DFT results

Q: What does r2SCAN+rVV10 give for the polar Pca2₁ phase of HfO2 with 9.38 cat.% Al and 9.38 cat.% V (relaxed lattice parameters and positions (zero stress), one Hf26Al3V3O64 SQS, no configurational averaging) (remark: not checked against measurements)?
A: The mean optical permittivity is 4.95.

Q: What does r2SCAN+rVV10 give for tetragonal (P42/nmc) HfO2 with Sr on 3.12% of the cation sites and Nb on 6.25% of the cation sites (stress-free, one quasi-random Hf29Nb2SrO64 cell) (remark: not checked against measurements; the tetragonal cell is distorted, and is tetragonal only on average)?
A: The mean optical permittivity is 4.84.

Task: estimate the PBEsol result for t-ZrO2 (space group P42/nmc) with 3.12% of the anion sites occupied by Se (Zr32O62Se2 periodic cell, no epitaxial constraint, relaxed lattice) (remark: not checked against measurements; the tetragonal cell is distorted, and is tetragonal only on average; the cell is held, and may deform if free).
Answer: mean optical permittivity 5.79

Q: What does LDA give for tetragonal (P42/nmc) ZrO2 with Sn on 6.25% of the cation sites (clamped to the polar phase's (001) plane at 0% biaxial strain, in its own lowest orientation, one quasi-random Zr30Sn2O64 cell) (remark: not checked against measurements)?
A: The mean optical permittivity is 5.51.

Task: estimate the HSE06 result for tetragonal (P42/nmc) Hf0.5Zr0.5O2 with Y on 6.25% of the cation sites and H on 3.12% of the anion sites (stress-free, one quasi-random Hf15Zr15Y2O62H2 cell) (remark: not checked against measurements).
Answer: mean optical permittivity 4.58

Task: estimate the r2SCAN+rVV10 result for monoclinic (P21/c) Hf0.5Zr0.5O2 with Y on 12.5% of cation sites and F on 6.25% of anion sites (relaxed lattice parameters and positions (zero stress), one Hf14Zr14Y4O60F4 SQS, no configurational averaging) (remark: not checked against measurements).
Answer: mean optical permittivity 4.50

Task: estimate the PBEsol result for monoclinic (P21/c) Hf0.25Zr0.75O2 with Si on 3.12% of the cation sites (stress-free, one quasi-random Zr24Hf7SiO64 cell) (remark: not checked against measurements).
Answer: mean optical permittivity 5.16

Q: What does LDA give for P42/nmc-phase Hf0.5Zr0.5O2 with 6.25% La and 6.25% Gd cation substitution, compensated by vacancies on 3.12% of the O sites (relaxed lattice parameters and positions (zero stress), one Hf14Zr14La2Gd2O62 SQS, no configurational averaging) (remark: not checked against measurements; the tetragonal cell is distorted, and is tetragonal only on average)?
A: The mean optical permittivity is 5.28.